DFT results

Calculations on an inhibitor layer of aniline (bound by aniline + OH* → C6H6N* + H2O) on a-SiO2 with an OH site density of 4.1 sites/nm² (1.45 nm² cell, 0.7 molecules per nm²) with r²SCAN+rVV10 (remark: one patch of a glass that a learned potential made; the slab has a lower form; this layer may not form) yield an E_HOMO − E_vac of the slab of -5.47 eV and a slab CBM vs. vacuum of -1.69 eV. With r²SCAN+rVV10, we obtain for the etch step (*Si)(*SiH)SiF2 + HCl(g) → (*SiH)SiClF2 + *SiH (HCl breaking the Si-Si back bond; once the site has reacted with 1 HF) on (110)-oriented silicon in which every top surface atom carries one H atom (1.25 nm² cell) (remark: its k-points omit Γ, so the gap may be too wide) a highest occupied level of the slab relative to the vacuum level before reaction of -5.50 eV and a vacuum-referenced lowest unoccupied eigenvalue of the slab prior to the step of -3.45 eV. With r²SCAN+rVV10, we obtain for the reaction CH3* + H* → CH4(g) (recombinative desorption) at the two atoms of one dimer (Si-CH3 and Ge-H) on otherwise Cl-covered Si(001)-2×1 (2.36 nm² cell) (remark: its k-points omit Γ, so the gap may be too wide; the surface rearranged as it relaxed) a highest occupied level of the slab relative to the vacuum level before the reaction of -6.21 eV and a lowest unoccupied eigenvalue of the slab prior to the step (E_vac = 0) of -4.36 eV. Calculations on the reaction N-AlMe(OiPr)* + N → N-AlMe(OCMe2)* + NH (hydrogen abstraction by a radical; following N-H* + AlMe2(OiPr) → N-AlMe(OiPr)* + CH4; the grafted Al is bonded to one N and one NH2 of the surface) on AlN(10-10), with one NH2 on each top Al and one H on each top N (0.93 nm² cell) with r²SCAN+rVV10 yield a highest occupied level of the slab relative to the vacuum level before the reaction of -5.24 eV, a lowest unoccupied eigenvalue of the slab prior to the step (E_vac = 0) of -1.06 eV and a change in the supercell dipole moment along the outward surface normal from the pre-reaction surface to the TS of -0.19 e Å. Calculations on the reaction NH2* + aniline → NHPh* + NH3 (surface group's replacement) on amorphous Si3N4 with 4.3 NH2 and 4.3 NH per nm² (1.16 nm² cell) with r²SCAN+rVV10 (remark: its edge-sharing tetrahedra may be unusually reactive; one patch of a glass that a learned potential made) yield a slab HOMO energy vs. vacuum after reaction (any gas-phase product removed) of -4.91 eV, a slab ε_LUMO referenced to the vacuum level (after the step, any evolved gas removed) of -1.09 eV and a Δμz per cell (z outward, surface after the step minus surface before, any gaseous product removed) of -0.26 e Å. Calculations on initially unmodified, bare monoclinic HfO2(-111) in which 0.8 O per square nanometre have each given way to 2 Cl (1.31 nm² cell) with r²SCAN+rVV10 yield a HOMO level of the slab relative to vacuum of -7.18 eV and a LUMO level of the slab relative to vacuum of -2.71 eV. With r²SCAN+rVV10, we obtain for germanium (100) surface, initially bare with p(2×2) buckled dimers, with 3.1 × 10¹⁴ H atoms/cm² adsorbed (1.28 nm² cell) (remark: this method missed its lab check on level shifts) a HOMO level of the slab relative to vacuum of -4.97 eV and a LUMO level of the slab relative to vacuum of -4.40 eV. With r²SCAN+rVV10, we obtain for the etch step HCl(g) → Cl (on 1 Mg) + H (on 1 O) (HCl splitting its H-Cl bond, starting over Mg and O) on bare MgO(100) (1.41 nm² cell) a highest occupied level of the slab relative to the vacuum level before reaction of -5.47 eV, a vacuum-referenced lowest unoccupied eigenvalue of the slab prior to the step of -1.40 eV and a μ⊥(products adsorbed) − μ⊥(initial surface) per cell, positive toward the vacuum of -0.68 e Å.